compound  space group  case  functional  remark  result
M-phase (P21/c) ZrO2 (110) film with 8 layers of metal ions and vacuum on both sides  -  with 1 × (3 O replaced by 2 N) on each face per 39 Å² cell  r2SCAN on r2SCAN+rVV10 geometries  not checked against measurements  surface energy (mean of both faces, relative to the crystal and free NH3 and H2O at 0 K) 3.5 J/m2; relative energy (references: monoclinic P21/c bulk, free NH3 and free H2O, 0 K) 1059.7 meV per cation; energy of the substituted film plus released H2O minus that of the bare film plus consumed NH3, per 3 O replaced by 2 N 4.889 eV; abs(E_vac(top face) − E_vac(bottom face)) 0.01 eV
substitutional Sn at the Ni site 4.2 Å below the Al/Ni-terminated NiAl(110) surface  -  -  r2SCAN+rVV10 on rescaled rev-vdW-DF2 geometries  the same calculation in rev-vdW-DF2 missed its lab check on pure metals  substitution energy (Sn taken from solid α-Sn, Ni returned to ferromagnetic solid Ni) 3.83 eV
S substituting for Sc at the metastable form of the coincidence interface of Al3Sc(111) with N-terminated wurtzite AlN(000-1)  -  substituting for Sc 1.3 Å from the interface plane, one solute atom per 1.16 nm², matched at 4:13 surface cells, rotated by 13.9°, AlN strained by 3.2% and 3.2%  r²SCAN  not checked against measurements; an idealized interface, with no sites tried inside the AlN; the clean interface may be only metastable; the solute relaxes over 1 Å off that site  E_seg vs. substitutional solute in bulk Al3Sc (E_seg < 0: segregation favored) -2.84 eV
isolated Ag adatom on an unsupported hBN monolayer  -  -  r2SCAN+rVV10  not checked against measurements  binding energy of the free neutral atom to the sheet (positive if bound) 0.30 eV
reaction Ni(acac)* → Ni(CH3C(O)CHC(CH2)O)* + H* on Ni/Si-terminated NiSi(010) (axes b < a < c)  -  acac: acetylacetonate  RPBE//rev-vdW-DF2  this method puts whole depositions too far uphill  ΔrE for separately adsorbed species -0.44 eV
initially bare Pt(110), after adsorbing 2.3 Cl per nm²  -  0.87 nm² cell  r2SCAN+rVV10  from a provisional projection; its electronic state is in doubt; r2SCAN+rVV10's magnetism here may be an artefact  ⟨ICOHP⟩ of intact Pt–Pt back bonds, before modification, surface Pt sites taking up 1 added Cl -1.25 eV; final-state average ICOHP of the unbroken back bonds to Pt of surface Pt atoms having 1 added Cl neighbours -1.15 eV
AgAuCd2  Fm-3m, cubic  r2SCAN structure  r2SCAN+SOC  the lattice has imaginary phonons at 295 K in one or more functionals  mean Fermi velocity vF 14.9 ×10⁵ m/s
a-InGaZnO (In:Ga:Zn = 2:1:3)  -  O atom (bonded to 1 In, 1 Ga and 2 Zn at 1.89 to 2.20 Å), defect-free, quenched sample 1  LAK on r2SCAN geometries  such values missed their lab check; a learned potential made the glass; the sign means little, as η is near 1  ¹⁷O quadrupole coupling C_Q (eQV_zz/h) 1.36 MHz
low-density amorphous InGaZnO4 (5.24 g/cm³)  -  O atom (bonded to 2 In, 1 Ga and 1 Zn at 1.82 to 2.65 Å), defect-free, quenched sample 6  r2SCAN with semicore states  such values missed their lab check; a learned potential made the glass  ¹⁷O quadrupole coupling C_Q (eQV_zz/h) -4.24 MHz
a-InGaZnO (In:Ga:Zn = 2:1:1)  -  O atom (bonded to 2 In, 1 Ga and 1 Zn; 3.04 Å from the defect) at interstitial H (charge -1; as a hydroxyl; nearest metals In at 2.7 Å, In at 2.8 Å, In at 2.9 Å, Ga at 2.9 Å and Ga at 2.9 Å)  r²SCAN  such values missed their lab check; a learned potential made the glass; metals trap two of the electrons, and in HSE06 such forms are almost never as stable as charge +1; includes a lasting rearrangement of the glass  ¹⁷O quadrupole coupling C_Q (eQV_zz/h) -3.20 MHz; quadrupolar asymmetry 0.52
removal of one oxygen atom from an isolated AlOI molecule to leave AlI  -  -  CCSD(T)//ωB97X-D3(BJ)  not checked against measurements  bond dissociation energy D_0 4.45 eV
Mo2N  I41/amd  Al migration by the vacancy mechanism, on Mo's site, paired with a vacancy of Mo  optB86b-vdW on r2SCAN geometries  not checked against measurements; the host's order may not be its lowest; the perfect host can distort, which makes this less sure; activation energies built on it missed their lab check  migration barrier Em (∥ [010]) 2.69 eV; upper bound on the 3D migration barrier 2.69 eV; peak energy of the highest impurity–vacancy exchange step, measured from the most strongly bound impurity–vacancy pair 0.69 eV